DFT results

- InF<sub>3</sub>(s) in R-3c, etch reaction InF3(s) + N2H4(g) → InF3(N2H4)(g): rev-vdW-DF2//r²SCAN+rVV10 (remark: only r2SCAN+rVV10 has a lab check's verdict) overall ΔE per removed atom 1.48 eV
- ZnF<sub>2</sub> (110), reaction Zn* + 2 F* + H2O(g) → Zn vacancy + ZnF(OH)(g) + HF(g) at a top Zn atom (originally bonded to 5 F), simulation cell with a 1.65 nm² cross-section parallel to the surface: rev-vdW-DF2//r²SCAN+rVV10 (remark: r2SCAN+rVV10 missed its lab check on which materials etch) overall ΔE per removed atom 3.35 eV
- bulk MnCl2 in R-3m, etch reaction MnCl2(s) + 2 Hacnac(g) → Mn(acnac)2(g) + 2 HCl(g) (acnac = 4-iminopent-2-en-2-olate): rev-vdW-DF2//r²SCAN+rVV10 (remark: only r2SCAN+rVV10 has a lab check's verdict; a structure isn't fully relaxed; another spin state is close in energy) overall ΔE per removed atom 1.73 eV